Calculated properties

Calculations on ordered Ge0.25Si0.75 (space group P3m1) (at 8 GPa) with r²SCAN yield a wavenumber of the lowest-lying optical phonon at the Brillouin zone centre (negative if imaginary) of 80.04 1/cm. Calculations on SnPd2Au (space group P4/mmm) with GGA-PBEsol yield an average DOS within approximately ±0.2 eV of the Fermi level of 0.615 states/eV per atom, a ⟨v_F⟩ of 4.549 10⁵ m/s, a Hill-averaged shear modulus G_H of 37.44 GPa, a Young's modulus (Voigt–Reuss–Hill average) of 104.5 GPa, an elastic modulus C11 of 208.0 GPa and an elastic modulus C12 of 135.4 GPa. With HSE, we obtain for Bi2CsF7 (space group Cmmm) (remark: without LO-TO splitting) a highest-frequency Γ mode without LO–TO splitting of 446 1/cm. With rSCAN, we obtain for SnRh3 (space group P6_3/mmc) a formation energy per atom of -0.28 eV/atom. Calculations on HgCu2SiSe2Te2 (space group C2) with r²SCAN (remark: doubtful: the gap is so narrow that the bands may be inverted) yield a m_e* of 0.05 m₀. Calculations on CaSr5As4P2 (space group Amm2) with HISS+SOC yield a hole effective mass (harmonic mean over directions) of 0.538 m₀ and a mixing enthalpy with respect to P-62m Ca3As2P and P-62m Sr3As2P of 4.712 meV/atom. With r²SCAN, we obtain for MoWNbC3 (space group Amm2) a formation energy per atom of -0.22 eV/atom. Calculations on ordered Ba0.5Sr0.5S0.5Te0.5 (space group R3m) with PET-MAD-S 1.6 (machine-learned potential) yield a cell volume per atom of 35.0 A^3/atom. Calculations on VSi2C3 (space group P3m1) with PET-OMat-S (machine-learned potential) yield an elastic modulus C44 of 66.38 GPa, a ν (Hill average) of 0.277, an isotropic aggregate V_P of 9.591 km/s, a transverse wave speed c_T in a polycrystalline solid of 5.327 km/s and a θ_D^el of 797.2 K. With MACE-MPA-0 (machine-learned potential), we obtain for ordered ZrAuGa0.5Al0.5 (space group P-6m2) a bulk modulus K of 124 GPa. With PET-OMat-S (machine-learned potential), we obtain for half-Heusler NiLuSb (space group F-43m) a formation energy per atom of -0.88 eV/atom. Calculations on Al2SSe2 (space group I41md) with r²SCAN+D3(BJ) yield a cell volume per atom of 26.6 A^3/atom. Calculations on A15 Ta3Sb with OFR2 yield an average DOS within approximately ±0.2 eV of the Fermi level of 0.399 states/eV per atom. Calculations on Al2AgTa (space group P4/mmm) with rSCAN yield a cell volume per atom of 16.4 A^3/atom. Calculations on InSn3O (space group Pm-3m) (+2% biaxial strain in the (001) plane) with LDA yield an average DOS within approximately ±0.2 eV of the Fermi level of 0.395 states/eV per atom, an E(ε) − E(0) of 6.450 meV/atom and a mean in-plane normal stress in the tension-positive convention of 2.370 GPa. Calculations on GaGe2P (space group I-42d) with PET-OMat-S (machine-learned potential) yield a formation energy per atom of -0.04 eV/atom. Calculations on Cl3F (space group Cmc2_1) with SCAN+rVV10 yield a formation energy per atom of -0.36 eV/atom. Calculations on ordered Cd0.75Hg0.25Se0.75Te0.25 (space group P3m1) with r²SCAN yield a cell volume per atom of 30.5 A^3/atom. With GGA-PBEsol, we obtain for Pt3SrSi2 (space group P6/mmm) (on the lattice of SrPt3Ga2) a wavenumber of the lowest-lying optical phonon at the Brillouin zone centre (negative if imaginary) of -70.84 1/cm. Calculations on lead disulfide (space group P6_3mc) with rev-vdW-DF2 (remark: doubtful: it relaxed to a cell whose proportions differ from the given one's by over 8%) yield a cell volume per atom of 23.7 A^3/atom. Calculations on Sn2SiC (space group P3m1) (+2% uniaxial strain along [0001]) with LDA (remark: without LO-TO splitting) yield a highest-frequency Γ mode without LO–TO splitting of 531 1/cm. Calculations on Sc2Cu2Zn (space group Immm) with GGA-PBEsol yield an isotropic aggregate V_P of 4.992 km/s, a transverse wave speed c_T in a polycrystalline solid of 2.401 km/s and a θ_D^el of 316.9 K. With EAM (force field), we obtain for CoNiTa4 (space group I422) (+0.5% uniaxial strain along [001]) (remark: without LO-TO splitting) a highest-frequency Γ mode without LO–TO splitting of 299 1/cm. Calculations on Cu2RhTi (space group P4/mmm) with HSE yield an average DOS within approximately ±0.2 eV of the Fermi level of 0.674 states/eV per atom and a ⟨v_F⟩ of 3.096 10⁵ m/s.